Calculated properties

HISS gives a C dangling bond (backed by three C, a C on a Si site of the top layer) with added Br near the interface of SiO2 on the polar faces of 4H-SiC (model 4) (at a depth of 1.1 Å in 4H-SiC, measured from interface 1 between its Si face (0001) and SiO₂) (remark: one site in one model; shallow levels aren't counted; a lower structure may be missing; its depth differs with its charge) a stable charge across the gap of 4H-SiC of 0.00 e.
DFT-HSE06 gives a Ru dopant on a Zn site (Ru_Zn) in MgZn₇Se₈ (F4̄3m) (atomically ordered alloy, substitution at the 4b Wyckoff site, 4 neighbouring Se atoms, average site–Se distance 2.47 Å) a distance from the Ru atom to its nearest neighbour, Se (charge +2) of 2.36 Å, a displacement of the Ru atom from the lattice site (charge +2) of 0.04 Å, a distance from the Ru atom to its nearest neighbour, Se (charge +1) of 2.40 Å, a displacement of the Ru atom from the lattice site (charge +1) of 0.06 Å, a distance from the Ru atom to its nearest neighbour, Se (charge 0) of 2.54 Å and a displacement of the Ru atom from the lattice site (charge 0) of 0.02 Å.
optB86b-vdW on r2SCAN geometries predicts that vacancy-assisted Ni migration in RuTi (Pm3̄m) (replacing ruthenium, with a ruthenium-site vacancy as its partner) (remark: not checked against measurements) has a solute-vacancy binding energy (positive if they attract) of 0.08 eV.
DFT-r2SCAN gives a Ga atom (bonded to 5 O; 3.33 Å from the defect) at an O vacancy (charge 0; the missing O was bonded to 2 Ga and 1 Zn; nearest metals Ga at 1.4 Å, Zn at 1.8 Å, Ga at 2.0 Å, Zn at 3.1 Å and Zn at 3.2 Å) in a-GaZnO (Ga:Zn = 1:1) (remark: such values missed their lab check; a learned potential made the glass) a quadrupole coupling C_Q of ⁷¹Ga of -21.7 MHz and a field-gradient asymmetry η of 0.53.
ωB97M-V/C-PCM//B3LYP-D4 predicts that the H₃O⁺-assisted cleavage of the Si–N bond of Si(NH₂)(OH)₂-NHSiH₃ (a Si3N4 model cluster) by H₃PO₄ in water (associative reaction path, 1 M etchant as a preformed complex, 3 added explicit waters) (remark: this method missed its lab check; probably overstates the barrier, as another protonated group would leave first; ωB97M-V's Si-N barriers are far below those from measured etch rates) has a Gibbs energy barrier at 25 °C (largest rise from the reactants or any minimum reached first) of 19.6 kJ/mol and a log10 of the Eyring rate per bond in s⁻¹ (25 °C, 1 mol/L of preassociated etchant) of 9.4.
LAK ΔSCF on r2SCAN geometries predicts that the O atom (of those within 4 Å) whose 1s level changes most at an O vacancy (charge +2) in a-GaZnO (Ga:Zn = 1:2) (remark: not checked against measurements; a learned potential made the glass; most sites include a lasting rearrangement of the glass) has a scatter (1σ) of the core-level O 1s binding-energy shift (over 31 sites) of 0.53 eV.
r2SCAN+rVV10//rev-vdW-DF2 predicts that the reaction Ti(CH3CH(CH3)O)* → Ti* + CH3CH(CH3)O* on Si/Ti-terminated C54-TiSi2(131) (axes a < b < c) (remark: this method puts whole depositions too far uphill) has a reaction energy (each species adsorbed separately) of 0.67 eV.
HSE06 ΔSCF predicts that an O atom (bonded to 2 Si at 1.57 to 1.68 Å with an angle of 132°; 2.9 Å from the defect's centre; 3.2 Å into the amorphous SiO2 from the interface at the Ga face (0001) of GaN) at an O vacancy (charge +2; 0.7 Å into the amorphous SiO2 from the interface at the Ga face (0001) of GaN) in a stack of SiO₂/GaN structure with polar interfaces (remark: atoms' shifts narrowly missed their lab check; one small model of the interface) has a core-level O 1s binding-energy shift (relative to the mean line inside the amorphous SiO2 without the defect) of 2.13 eV.
DFT-PBEsol gives Sn-doped monoclinic ZrO₂ (P21/c) with 6.25% of cation sites substituted (epitaxially strained to the (111) plane of the polar phase at 0% biaxial strain, in its own lowest-energy orientation, single Zr₃₀Sn₂O₆₄ SQS) (remark: not checked against measurements; the monoclinic phase is strongly distorted) a mean static permittivity (at fixed strain) of 26.1, a static permittivity normal to the film (at fixed strain, with its long axis at about 55° to the film's normal, its twofold axis at about 55° to the film's normal and the normal within its acute angle) of 22.9, a mean optical permittivity of 5.27, a lowest principal static permittivity (at fixed strain) of 17.5, a middle principal static permittivity (at fixed strain) of 24.8 and a highest principal static permittivity (at fixed strain) of 36.1.
DFT-PBEsol predicts that the band of the symmetric N-H stretch of hydrogen-bonded NH2 bonded to Si (one mode per cell) at the reacting site after the step N-H* + Ru(EtCp)(dmpd) → N-Ru(EtCp)* + Hdmpd (dmpd = 2,4-dimethylpentadienyl) on NH₂/NH-terminated β-Si₃N₄(0001) (6.0 NH₂ nm⁻², 6.0 NH nm⁻²) (supercell cross-section 1.5 nm²) (remark: such values missed their lab check in r2SCAN+rVV10; the product may have lower forms) has a harmonic wavenumber of 3289 cm-1.
dielectric-dependent r2SCAN hybrid on r2SCAN geometries predicts that interstitial O at the Si core of the Lomer edge dislocation in SiC (F-43m) (Burgers vector 1/2⟨110⟩, line along ⟨110⟩, glide plane (001), core structure: 5/7 ring, one defect per 12.3 Å of line) (remark: the same calculation in r2SCAN missed its lab check in Si; the crystal between the cell's cores is strongly sheared) has a binding energy to the dislocation (positive if they attract, charge 0) of 4.64 eV.
DFT-HSE06 gives a Ga atom (bonded to 3 O at 1.77 to 1.86 Å and 1 N at 2.10 Å; bonded to the added N; 4.2 Å into the amorphous InGaZnO4 from the interface) at an O vacancy with added N (charge +5; 3.5 Å into the amorphous InGaZnO4 from the interface) in a stack of amorphous InGaZnO₄ capped with amorphous Al₂O₃ (remark: one small model of the interface; includes a wider rearrangement of the stack; an unsure alignment; atoms move off their sites; the defect has rebonded away from its first site) an intrinsic-atomic-orbital (IAO) charge of Ga (ground state) of 0.98 e.
HSE06 + one-dimensional multiphonon theory gives a Co dopant on an In site (Co_In) in bixbyite indium(III) oxide (In sublattice position coordinated by 6 O atoms, mean separation 2.18 Å, total spin magnetization 4 μB (charge state 0), 3 μB (charge state -1)) (remark: the carrier changes its orbital on the way; a real capture probably passes through an excited state; other routes probably dominate; such values missed their lab check badly, and real capture can be far faster) a direct multiphonon capture cross-section at 300 K (electron capture at charge 0) of 4.5e-20 cm², a direct multiphonon capture cross-section at 150 K (electron capture at charge 0) of 5.2e-20 cm², a direct multiphonon capture cross-section at 450 K (electron capture at charge 0) of 4.2e-20 cm², a direct multiphonon capture coefficient at 300 K (electron capture at charge 0) of 1.1e-12 cm³/s and an activation energy of the capture cross-section near 300 K (electron capture at charge 0) of 0.00 eV.
LAK on r2SCAN geometries gives an O atom (bonded to 4 In; 3.08 Å from the defect) at an O vacancy (charge +2; the missing O was bonded to 4 In; nearest metals In at 2.3 Å, In at 2.5 Å, In at 2.7 Å, In at 2.8 Å and Zn at 3.1 Å) in a-InZnO (In:Zn = 1:1) (remark: such values missed their lab check; a learned potential made the glass; includes a lasting rearrangement of the glass) a quadrupole coupling C_Q of ¹⁷O of 2.06 MHz.
DFT-PBEsol predicts that Pd in an interstitial position (Pdᵢ) in cubic boron arsenide (most stable configuration on the diffusion path) (remark: not checked against measurements) has a relaxation volume (charge 0) of 18.6 Å³.
ωB97M-V/SMD//B3LYP-D4 predicts that the aqueous cleavage of the In-As bond of In(OH)2(H2O)-AsH2 (a cluster model of InAs) by water (4 further explicit waters, in pure water, hydrolysis) (remark: this method missed its lab check; the metal has fewer neighbors than in many solids, so may react far more easily than its film; the metal may hold too few waters; ωB97M-V's barriers on metals are below measured ones) has a Gibbs energy barrier at 25 °C (largest rise from the reactants or any minimum reached first) of 101.3 kJ/mol and a log10 of the Eyring rate per bond in s⁻¹ (25 °C, in pure water) of -5.0.
ωB97M-V/SMD//B3LYP-D4 predicts that the first saddle point along the reaction coordinate for Si–Ge cleavage by HF₂⁻ in water (SiGe modeled as a SiH₂(GeH₃)-GeH₃ cluster) (6 further explicit waters, etchant at 1 mol/L, associative path; at this point: Si-F forms) has a Si-Ge Wiberg bond order (bond to the leaving group) of 0.98, an intrinsic atomic orbital charge on the central Si of 0.46 e, an intrinsic atomic orbital charge on the leaving Ge of 0.20 e and a Si-F Wiberg bond order (forming bond) of 0.17.
DFT-HSE06 gives Mn on La's site in hexagonal La2O3 (P-3m1) (charge -1, spin 5/2, about C3v symmetry, nucleus: O with 1 Mn at 2.08 Å and 3 La at 2.41 to 2.48 Å, 2.08 Å from the atom with the most spin, mean of 3 alike) an isotropic ¹⁷O hyperfine coupling a of -4.14 MHz, an axial ¹⁷O hyperfine coupling b (A∥ = a + 2b) of 0.40 MHz, a quadrupole coupling eQVzz/h of ¹⁷O of -1.53 MHz, a field-gradient asymmetry η of 0.59, a net spin on the atom (in its Voronoi cell) of 0.064 electrons and a net s spin on the atom (in its PAW sphere) of 0.002 electrons.
HSE06 (relaxed in HSE06) gives hydrogen interstitial (H_i) in amorphous Sn-Zn oxide with Sn:Zn = 1:2 (sample average) (remark: a learned potential made the glass; not checked against measurements; the RPA puts such levels lower in energy; some of its traps are shallow in r2SCAN, and may ionise in a larger cell) a transition level below conduction band (+1/-1, between each charge's most stable site) of -0.34 eV.
rev-vdW-DF2 gives a bilayer of GaSe-type Ga2SSe (S-Ga-Ga-Se from the bottom) on GaS sliding from AbbA BccB to AbbA CaaC stacking (sites lettered from the bottom, anions in capitals, strained to a common lattice) (remark: not checked against measurements) a lattice constant of 3.645 Å, a change in the electrostatic potential step (vacuum above minus below) of 27.2 mV and a switchable 2D polarization (half the magnitude of the change in the vertical dipole per area) of 0.121 pC/m.
rev-vdW-DF2 gives atomic H adsorbed on Ru(10-15) precovered with 1.8 dmpd per nm² (1.69 nm² cell, dmpd: 2,4-dimethylpentadienyl) (remark: this method missed its lab check on clean surfaces) a formation energy (against H2(g)) of -0.65 eV.
B2GP-PLYP-D3(BJ)//ωB97X-D3(BJ) gives the gas-phase dissociative ionization e⁻ + BBr3(NHMe2) → BBr3 + HNMe2⁺ + 2 e⁻ (remark: not checked against measurements) a thermochemical threshold energy at 0 K of 9.64 eV.
r2SCAN with HSE06 band edges gives a Br dopant on a Se site (Br_Se) in MgZn₃Se₄ (P4̄3m) (atomically ordered alloy) (remark: this method missed its lab check) a highest stable charge of 1 e and a lowest stable charge of 0.00 e.
HSE06//r2SCAN+rVV10 gives the reaction H(surface) + HCl(g) → Cl(surface) + H2(g) on H-terminated Ge(110) (one H per top Ge atom) with 0.7 H per nm² replaced by Cl (1.36 nm^2 surface supercell) (remark: r2SCAN+rVV10 missed its lab check on metals) a mean reaction energy (from zero up to this coverage) of -0.52 eV.